compound & space group & system & functional & remark & result \\
\hline
the gas-phase ion-pair formation e⁻ + GaI → Ga⁺ + I⁻ + e⁻ & - & - & ωB97M-V//ωB97X-D3(BJ) & not checked against measurements & thermochemical threshold Eth(0 K) 6.34 eV \\
gaseous B(vinyl)2⁻ & - & triplet, anion of: divinylboron & ωB97M-V//ωB97X-D3(BJ) & the singlet is spin-contaminated, so the true gap is probably about twice this & E(singlet) − E(triplet) 0.11 eV \\
model native oxide of Mo: a-MoO₃, 4.1 OH nm⁻² & - & reaction aniline → NHPh* + H* (by N-H scission), in-plane cell area 1.46 nm² & r2SCAN+rVV10 & this method missed its lab check on barriers; a spin crossing wasn't calculated; its electronic state is in doubt; one patch of a glass that a learned potential made; the path was followed in a higher electronic state & transition-state energy relative to the separated reactants 0.34 eV \\
LuB₄ (lutetium tetraboride) & P4/mbm & structure optimized with r2SCAN & r2SCAN + Boltzmann transport with a constant relaxation time & this method missed its lab check on Hall coefficients for a constant mean free path; so anisotropic that a polycrystal's value can lie far from the mean & weak-field ordinary Hall coefficient at 295 K with the magnetic field along the a axis -3.46 ×10⁻¹⁰ m³/C; normal Hall coefficient at 295 K in a weak magnetic field parallel to c (negative for n-type conduction) -13.8 ×10⁻¹⁰ m³/C; ordinary Hall coefficient R0 in the weak-field limit at 295 K, averaged over directions (negative for electron-like carriers) -6.91 ×10⁻¹⁰ m³/C \\
(100) surface of silicon, initially bare with p(2×2) buckled dimers, after addition of 13.5 fluorine atoms per square nanometer & - & one impact of a neutral 25 eV Ar atom, incident along the normal, aimed at a point 0.1 Å from the highest Si atom, on a line that passes 1.30 Å from F 0.8 Å above the top and 1.50 Å from F 0.6 Å above the top, slab at 0 K, at the moment of the greatest force on the projectile & r2SCAN+rVV10 on r2SCAN geometries & not checked against measurements; one trajectory, not a mean & system potential energy measured from that of the unperturbed target and the free projectile 12.84 eV \\
a-In–Ga–Zn–O with cation ratio In:Ga:Zn = 1:3:6 & - & O atom (bonded to 1 In, 2 Ga and 1 Zn; 3.17 Å from the defect) at an O vacancy holding one H (charge +1; as H on metal; the missing O was bonded to 1 Ga and 3 Zn; nearest metals Zn at 1.7 Å, Zn at 1.9 Å, Zn at 2.2 Å, Ga at 2.9 Å and Zn at 2.9 Å) & DFT (r2SCAN) & not checked against measurements; a learned potential made the glass; without the cell's charged background, about 0.2 eV higher per unit of positive charge; with the core hole its sign may differ & initial-state O 1s core-level binding energy shift relative to the O average in the defect-free film 0.23 eV; O 1s BE shift (initial state only, same atom, defective minus pristine) 0.31 eV \\
bare Ru(0001) vs. a-SiO₂ (4.1 OH/nm²) & - & initial uptake of bis(acetylacetonato)dicarbonylruthenium after the inhibitor (dimethylamino)trimethylsilane (100 Pa; a layer with a one-molecule gap in each cell wherever it stays), precursor gas at 10 Pa & transition-state theory on r2SCAN+rVV10 (no better than guessing on published processes) & this method missed its lab check on sticking probabilities; first steps on ideal surfaces, not a film's selectivity; one patch of a glass that a learned potential made; the slab has a lower form; this approach missed its lab check on selectivity; uptake on Ru(0001) may be too high; uptake on SiO2 is rough & orders of magnitude by which uptake on Ru(0001) is faster than on SiO₂ at 150 °C 17.7; orders of magnitude by which uptake on Ru(0001) is faster than on SiO₂ at 250 °C 15.8 \\
a-GaZnO (Ga:Zn = 1:2) & - & O atom (bonded to 2 Ga and 1 Zn at 1.82 to 1.95 Å), quenched, defect-free, sample ID 2 & DFT (r2SCAN) & such values missed their lab check; a learned potential made the glass & ¹⁷O quadrupolar coupling constant C_Q 5.01 MHz; asymmetry ηQ of the quadrupole coupling tensor 0.69 \\
abstraction reaction AlF₃ + CH₃ → AlF₂ + CH₃F in the gas phase & - & - & ωB97X-D3(BJ) & - & Hirshfeld partial charge on the Al atom of the first product 0.60 e; C–F internuclear separation for the new bond in the second-listed product 1.39 Å; second-product Mayer bond order for the newly created C–F bond 0.86; charge on the carbon centre in the second product by Hirshfeld partitioning -0.01 e \\
m-hafnium dioxide & - & vanadium at the hafnium position, M_tot = 1 μ_B at q = +2, M_tot = 0 μ_B at q = +1 & HISS & the same atoms are lower as another defect & mass-weighted displacement ΔQ between charge states +2 and +1 3.30 amu^½ Å; largest atom displacement on changing charge state, +2/+1 0.17 Å \\
tetragonal BaTiO3 & P4mm & P on Ti's site & HSE06 + a hydrogenic model with r2SCAN's band mass & the perfect host is probably unstable at 0 K; the host's gap is unsure; this method missed its lab check & donor level (0/+) above Ev 3.37 eV; donor level (0/+) below Ec 0.00 eV \\
TiN(111), with a full layer of O in the places of the next N, and H on one O in three & - & reaction O-H* + RuO4 → O* and (RuO4·H)*, 0.93 nm² cell, gas at 10 Pa & transition-state theory on r2SCAN+rVV10 & this method missed its lab check on sticking probabilities & base-10 logarithm of the reverse rate coefficient in s⁻¹ at 250 °C 4.0; log10 of the reaction probability per surface collision at 250 °C 0.0 \\
amorphous InGaZnO₄ (a-InGaZnO₄) & - & O atom (bonded to 1 In, 2 Ga and 1 Zn at 1.85 to 2.40 Å), quenched, defect-free, sample ID 8 & LAK on r2SCAN geometries & such values missed their lab check; a learned potential made the glass & ¹⁷O quadrupolar coupling constant C_Q 3.06 MHz \\
C₂H₅(ads) → CH₃(ads) + CH₂(ads) on Co(0001) & - & - & optB88-vdW//rev-vdW-DF2 & the same calculation in rev-vdW-DF2 missed its lab check & activation barrier relative to the adsorbed reactant 1.03 eV \\
Zn-O cleavage step in wet etching of In, Ga, Zn or Sn oxide (e.g. IGZO or ITO) with aqueous HCl (cluster model Zn(OH)(H₂O)₂-OGa(OH)₂(H₂O)) & - & 3 additional explicit water molecules, 1 M preassociated etchant, incoming ligand binds to the metal first & ωB97M-V/SMD//B3LYP-D4 & this method missed its lab check; the change with temperature is unreliable; the metal has fewer neighbors than in many solids, so may react far more easily than its film; the metal may hold too few waters; ωB97M-V's barriers on metals are below measured ones; forms with a further bridge, which can be much lower, were left out & overall free-energy barrier ΔG‡ (80 °C, largest climb from the reactants or any earlier minimum) 19.1 kJ mol⁻¹; log10(k_Eyring/s⁻¹) per bond at 80 °C with 1 mol/L pre-associated etchant 10.0 \\
SnO2 (P42/mnm) with Nb on 4.17% of the Sn sites (1.1×10²¹ cm⁻³) & - & periodic array of neutral dopants, at the undoped r2SCAN lattice, no spin-orbit coupling & DFT (r2SCAN) & not checked against measurements; dopant states pin the Fermi level, so the carrier count is an estimate & VBM energy of the doped crystal relative to the pristine VBM, after alignment at the host cores -0.018 eV; spectral weight PKm(k) of the valence band edge state 100 %; VBM weight on Nb 0.0 %; spin splitting at the top of the valence band (E_minority − E_majority) -0.001 eV; host-core-aligned shift of the conduction band minimum (CBM) with doping 0.144 eV; Bloch character retained by the conduction band edge 94 % \\